Simulation summary

With r2SCAN, we obtain for TaNb11Si11B (P1) a theoretical density of 7.02 g/cm^3, a decomposition energy ΔE_d (compound minus competing phases) of 76 meV/atom, an atomization energy per atom of 6.26 eV/atom and an electronic density of states at the Fermi level N(E_F) of 0.47 per eV per atom.
With PBEsol, we obtain for TaTeSe (P3̄m1) a theoretical density of 8.93 g/cm^3, a decomposition energy ΔE_d (compound minus competing phases) of 50 meV/atom and an electronic density of states at the Fermi level N(E_F) of 1.04 per eV per atom.
With r2SCAN, we obtain for Y₂MgHfS₆ (P2₁/c) a theoretical density of 4.51 g/cm^3, a decomposition energy ΔE_d (compound minus competing phases) of 9 meV/atom and an atomization energy per atom of 5.48 eV/atom.
Calculations on Mg₂Ti₃N₂ (P6₃/mmc) with r2SCAN yield a theoretical density of 3.71 g/cm^3, a decomposition energy ΔE_d (compound minus competing phases) of 124 meV/atom, an atomization energy per atom of 4.94 eV/atom and an electronic density of states at the Fermi level N(E_F) of 0.64 per eV per atom.
With r2SCAN, we obtain for Dion–Jacobson layered perovskite CsBa₂Ta₃O₁₀ a theoretical density of 7.38 g/cm^3, a decomposition energy ΔE_d (compound minus competing phases) of -4 meV/atom and an atomization energy per atom of 6.74 eV/atom.
Calculations on IrCu₁₇P₉ (I4̄m2) with r2SCAN yield a theoretical density of 7.04 g/cm^3, a decomposition energy ΔE_d (compound minus competing phases) of 66 meV/atom, an atomization energy per atom of 3.97 eV/atom and an electronic density of states at the Fermi level N(E_F) of 0.35 per eV per atom.
With r2SCAN, we obtain for Ho₅Zr₃Ir₂Al₂ (F4̄3m) a theoretical density of 9.10 g/cm^3, a decomposition energy ΔE_d (compound minus competing phases) of 128 meV/atom and an electronic density of states at the Fermi level N(E_F) of 0.52 per eV per atom.
With r2SCAN, we obtain for grossite (calcium dialuminate) a theoretical density of 2.90 g/cm^3, a decomposition energy ΔE_d (compound minus competing phases) of 3 meV/atom and an atomization energy per atom of 6.34 eV/atom. As measured, it has a density of 2.9 g/cm³ (specific gravity).